When a neutral Zr interstitial in monoclinic hafnium zirconium tantalum selenide HfZr2TaSe8 [C2/m, #12] (relative to the pure elements, supercell of 24 atoms) is calculated with rVV10, the formation energy E_f is -1.41 eV.
When a neutral Ge-on-C antisite (site 2 of 2) in Ge3Si2C3 [Fmm2] (40-atom cell, from the pure elements) is calculated with PBEsol+D3(BJ) (remark: doubtful: it includes the strain energy of another functional's geometry), the formation energy E_f is 0.01 eV.
When a neutral interstitial O atom in triclinic Hg10SSeTe8 [P1, #1] (relative to the pure elements, supercell of 40 atoms) is calculated with SevenNet-l3i5 (machine-learned potential), the formation energy E_f is -0.65 eV.
When a neutral Zr interstitial in monoclinic zirconium titanium oxide ZrTi2O6 [C2, #5] (relative to the pure elements, supercell of 36 atoms) is calculated with HSE (remark: doubtful: it includes the strain energy of another functional's geometry), the formation energy E_f is 1.70 eV.
We ran r2SCAN+D3(BJ)-ATM on a neutral vanadium vacancy (4-fold site) in triclinic magnesium vanadium oxide MgV4O10 [P-1, #2] (relative to the pure elements, supercell of 30 atoms) (remark: doubtful: it includes the strain energy of another functional's geometry) and found that its formation energy E_f is 9.65 eV.
When a neutral Rh vacancy in trigonal lanthanum rhodium platinum phosphide La2RhPtP2 [P3m1, #156] (relative to the pure elements, supercell of 54 atoms) is calculated with PET-MAD-S 1.6 (machine-learned potential), the formation energy E_f is 1.05 eV.
We ran r²SCAN on neutral Ta on the Na site in rhombohedral sodium strontium tantalum oxide NaSr3TaO6 [R-3c, #167] (relative to the pure elements, supercell of 44 atoms) and found that its formation energy E_f is 3.61 eV.
When neutral vanadium on the W site in cubic V-W compound VW [Fd-3m, #227] (32-atom cell, V-rich growth conditions) is calculated with GGA-PBEsol, the formation energy E_f is 0.06 eV.